We ran transition-state theory on HSE06-D3(BJ)//r2SCAN+rVV10 on the etch step CHF3(g) → CF2 (on 2 Si) + F (on 1 Si) + H (on 1 Si), with the surface's Si-Si parted (CHF3 breaking its C-F bond) on 2×2 Si(111) (adatoms plus rest atoms), clean (surface area of 1.54 nm² per cell) (remark: not checked against measurements) and found that its log10 r (r in s⁻¹ per free site) from the gas phase at 1 Torr, 25 °C is -11.7, its log10 r (r in s⁻¹ per free site) from the gas phase at 1 Torr, 250 °C is -5.8, its log10 r (r in s⁻¹ per free site) from the gas phase at 1 Torr, 600 °C is -2.4, its log10 of the rate constant (s⁻¹) from the adsorbed state at 25 °C is -5.6, its log10 of the rate constant (s⁻¹) from the adsorbed state at 250 °C is 1.9 and its log10 of the rate constant (s⁻¹) from the adsorbed state at 600 °C is 5.9. When the etch step *HfCl + HCl(g) → *HfCl-Cl + H (on 1 O), where Cl is shared with Hf (HCl splitting its H-Cl bond; once the site has reacted with 1 HCl) on clean (001) facet of m-HfO2 (surface area of 1.06 nm² per cell) is calculated with transition-state theory on rev-vdW-DF2//r2SCAN+rVV10 (remark: not checked against measurements; the surface is metastable, as it has a lower form), the log10 r (r in s⁻¹ per free site) from the gas phase at 1 Torr, 25 °C is 4.4, the log10 r (r in s⁻¹ per free site) from the gas phase at 1 Torr, 250 °C is 3.5, the log10 r (r in s⁻¹ per free site) from the gas phase at 1 Torr, 600 °C is 3.1, the log10 of the rate constant (s⁻¹) from the adsorbed state at 25 °C is 11.0 and the log10 of the rate constant (s⁻¹) from the adsorbed state at 250 °C is 11.3. When the etch step (*O)3SiF + HF(g) → (*O)2SiF2 + *OH (HF breaking the Si-O back bond; biaxially strained by -2%) on (101)-oriented α-cristobalite SiO2 with 4.9 single surface silanol groups per square nanometer (simulation cell of 1.57 nm²) is calculated with transition-state theory on RPBE//r2SCAN+rVV10 (remark: r2SCAN+rVV10 missed its lab check on barriers; a lower path may exist), the log₁₀ of the barrier-crossing rate (s⁻¹ per free site) from the gas phase at 25 °C and 1 Torr is -20.2, the log₁₀ of the barrier-crossing rate (s⁻¹ per free site) from the gas phase at 250 °C and 1 Torr is -10.5, the log₁₀ of the barrier-crossing rate (s⁻¹ per free site) from the gas phase at 600 °C and 1 Torr is -5.2, the log10 of the rate constant in s⁻¹ for reaction from the adsorbed state at 25 °C is -15.7, the log10 of the rate constant in s⁻¹ for reaction from the adsorbed state at 250 °C is -3.7 and the log10 of the rate constant in s⁻¹ for reaction from the adsorbed state at 600 °C is 2.7. We ran transition-state theory on r2SCAN+rVV10 on the reaction N-ZrCl2(NH2)* + NH3 → N-ZrCl(NH2)2* + HCl (co-reactant's ligand exchange; following N-H* + ZrCl4 → N-ZrCl3* + HCl and then N-ZrCl3* + NH3 → N-ZrCl2(NH2)* + HCl; the grafted Zr is bonded to one N and three NH2 of the surface) on β-Si3N4(0001) surface with 6.0 NH2/nm² and 6.0 NH/nm² (in-plane supercell area of 1.50 nm²) (remark: this method missed its lab check on barriers; the products lie above the transition state) and found that its log10 of the barrier-crossing rate in s⁻¹ per vacant site from the gas phase at 100 °C and 1 Torr is -4.0, its log10 of the barrier-crossing rate in s⁻¹ per vacant site from the gas phase at 200 °C and 1 Torr is -2.8, its log10 of the barrier-crossing rate in s⁻¹ per vacant site from the gas phase at 300 °C and 1 Torr is -2.0, its log10 of the barrier-crossing rate in s⁻¹ per vacant site from the gas phase at 400 °C and 1 Torr is -1.5, its log10 of the rate constant (s⁻¹) for reaction from the adsorbed state at 100 °C is -0.8 and its log10 of the rate constant (s⁻¹) for reaction from the adsorbed state at 200 °C is 1.7. We ran transition-state theory on HSE06-D3(BJ)//r2SCAN+rVV10 with a ωB97M-V cluster correction on the etch step (*Ge)(*Si)(*SiH)Ge(OH) + H2O(g) → (*Ge)(*Si)Ge(OH)2 + *SiH2 (H2O breaking the Ge-Si dimer bond) on Si0.5Ge0.5(100)(2×1) with two H per dimer (one on each atom) (reactive Ge (initial bond lengths to O, Si, Si, Ge of 1.81, 2.40, 2.48, 2.45 Å), scission of the 2.48 Å bond, 1.22 nm² supercell) (remark: r2SCAN+rVV10 missed its lab check on barriers; one random arrangement of the alloy) and found that its log₁₀ of the barrier-crossing rate (s⁻¹ per free site) from the gas phase at 25 °C and 1 Torr is -15.6, its log₁₀ of the barrier-crossing rate (s⁻¹ per free site) from the gas phase at 250 °C and 1 Torr is -8.0, its log₁₀ of the barrier-crossing rate (s⁻¹ per free site) from the gas phase at 600 °C and 1 Torr is -3.7, its log10 of the rate constant in s⁻¹ for reaction from the adsorbed state at 25 °C is -12.7, its log10 of the rate constant in s⁻¹ for reaction from the adsorbed state at 250 °C is -2.2 and its log10 of the rate constant in s⁻¹ for reaction from the adsorbed state at 600 °C is 3.4. We ran transition-state theory on ωB97M-V//r2SCAN+rVV10 on the reaction Ge-H* + BCl3 → Ge-Cl* + BHCl2 (ligand's swap with surface hydrogen) on H-terminated Ge(100)-(2×1) with one H per dimer atom (A = 1.28 nm² per surface cell) (remark: not checked against measurements) and found that its log10 r (r in s⁻¹ per free site), from the gas phase at 1 Torr and 100 °C is -2.9, its log10 r (r in s⁻¹ per free site), from the gas phase at 1 Torr and 200 °C is -2.0, its log10 r (r in s⁻¹ per free site), from the gas phase at 1 Torr and 300 °C is -1.3, its log10 r (r in s⁻¹ per free site), from the gas phase at 1 Torr and 400 °C is -0.9, its log10 of the rate constant in s⁻¹ from the adsorbed state at 100 °C is 5.8 and its log10 of the rate constant in s⁻¹ from the adsorbed state at 200 °C is 7.2. We ran transition-state theory on HSE06-D3(BJ)//r2SCAN+rVV10 on the etch step *SnF + HF(g) → *SnF-F + H (on 1 O) (HF splitting its H-F bond; once the site has reacted with 1 HF) on bare rutile SnO2(110) (1.29 nm² cell) (remark: not checked against measurements; a barrierless path may exist; a higher saddle may lie on the way; sensitive to the slab's thickness) and found that its log₁₀ of the barrier-crossing rate (s⁻¹ per free site) from the gas phase at 250 °C and 1 Torr is 3.8, its log₁₀ of the barrier-crossing rate (s⁻¹ per free site) from the gas phase at 600 °C and 1 Torr is 3.2, its log10 of the rate constant in s⁻¹ for reaction from the adsorbed state at 25 °C is -1.9, its log10 of the rate constant in s⁻¹ for reaction from the adsorbed state at 250 °C is 4.5 and its log10 of the rate constant in s⁻¹ for reaction from the adsorbed state at 600 °C is 7.8. When the reaction NH3(g) → NH2* + H* (dissociative adsorption; NH2 goes to the In atom and H to the P atom) at the two atoms of one dimer (bare In and bare P) on clean InP(001)-2×4 with heterodimers (in-plane supercell area of 2.77 nm²) is calculated with transition-state theory on HSE06-D3(BJ)//r2SCAN+rVV10 (remark: r2SCAN+rVV10 missed its lab check on barriers), the log10 of the barrier-crossing rate in s⁻¹ per vacant site from the gas phase at 400 °C and 1 Torr is -1.2, the log10 of the barrier-crossing rate in s⁻¹ per vacant site from the gas phase at 550 °C and 1 Torr is -0.4, the log10 of the barrier-crossing rate in s⁻¹ per vacant site from the gas phase at 700 °C and 1 Torr is 0.2, the log10 of the rate constant (s⁻¹) for reaction from the adsorbed state at 400 °C is 2.3, the log10 of the rate constant (s⁻¹) for reaction from the adsorbed state at 550 °C is 4.1 and the log10 of the rate constant (s⁻¹) for reaction from the adsorbed state at 700 °C is 5.3. When the etch step Cl2(g) → Cl (on 1 Al) + Cl (on 1 O) (Cl2 breaking its Cl-Cl bond) on bare α-Al2O3(1-102) (1.22 nm² cell) is calculated with transition-state theory on r2SCAN+rVV10 (remark: not checked against measurements; a lower path may exist), the log₁₀ of the barrier-crossing rate (s⁻¹ per free site) from the gas phase at 250 °C and 1 Torr is 4.3, the log₁₀ of the barrier-crossing rate (s⁻¹ per free site) from the gas phase at 600 °C and 1 Torr is 3.5, the log10 of the rate constant in s⁻¹ for reaction from the adsorbed state at 25 °C is 3.7, the log10 of the rate constant in s⁻¹ for reaction from the adsorbed state at 250 °C is 7.3 and the log10 of the rate constant in s⁻¹ for reaction from the adsorbed state at 600 °C is 9.2. We ran transition-state theory on ωB97M-V//r2SCAN+rVV10 on the ligand transfer O* + SOF2 → O-SOF* + F*, which hands F to a top Mo atom (originally bonded to 6 O) on clean α-MoO3(010) (surface area of 1.29 nm² per cell) (remark: not checked against measurements; the slab may be too thin) and found that its log10 r (r in s⁻¹ per free site) from the gas phase at 1 Torr, 150 °C is -20.8, its log10 r (r in s⁻¹ per free site) from the gas phase at 1 Torr, 250 °C is -16.6, its log10 r (r in s⁻¹ per free site) from the gas phase at 1 Torr, 350 °C is -13.7, its log10 of the rate constant (s⁻¹) from the adsorbed state at 150 °C is -12.1, its log10 of the rate constant (s⁻¹) from the adsorbed state at 250 °C is -7.5 and its log10 of the rate constant (s⁻¹) from the adsorbed state at 350 °C is -4.4. When the reaction PH3(g) → PH2* + H* (dissociative adsorption; PH2 goes to the Al atom and H to the As atom) at two bonded surface atoms (bare Al and bare As) on clean GaAs (110) facet (A = 1.35 nm² per surface cell) is calculated with transition-state theory on rev-vdW-DF2//r2SCAN+rVV10 (remark: r2SCAN+rVV10 missed its lab check on barriers), the log10 r (r in s⁻¹ per free site), from the gas phase at 1 Torr and 400 °C is -1.2, the log10 r (r in s⁻¹ per free site), from the gas phase at 1 Torr and 550 °C is -0.5, the log10 r (r in s⁻¹ per free site), from the gas phase at 1 Torr and 700 °C is 0.1, the log10 of the rate constant in s⁻¹ from the adsorbed state at 400 °C is 3.4, the log10 of the rate constant in s⁻¹ from the adsorbed state at 550 °C is 5.0 and the log10 of the rate constant in s⁻¹ from the adsorbed state at 700 °C is 6.2. When the reaction Si2H6(g) + H* → SiH3* + SiH4(g) (exchange with a surface group; the molecule's Si atom gives one of its own H atoms to the leaving group, and takes the surface's) at a surface Sn atom next to Ge on H-terminated Ge(001)-(2×1) (A = 2.56 nm² per surface cell) is calculated with transition-state theory on ωB97M-V//r2SCAN+rVV10 (remark: not checked against measurements), the log10 r (r in s⁻¹ per free site), from the gas phase at 1 Torr and 300 °C is -10.6, the log10 r (r in s⁻¹ per free site), from the gas phase at 1 Torr and 400 °C is -8.6, the log10 r (r in s⁻¹ per free site), from the gas phase at 1 Torr and 500 °C is -7.2, the log10 of the rate constant in s⁻¹ from the adsorbed state at 300 °C is -3.7, the log10 of the rate constant in s⁻¹ from the adsorbed state at 400 °C is -1.2 and the log10 of the rate constant in s⁻¹ from the adsorbed state at 500 °C is 0.6.